Computed values

compound & space group & system & method & result \\
\hline
orthorhombic Ag3Sn(001) surface & - & - & r²SCAN & γ_surf 0.68 J/m^2 \\
LiBaCoGe & P21/m & (100) surface, no spin & GGA-PBE & electron work function 2.54 eV \\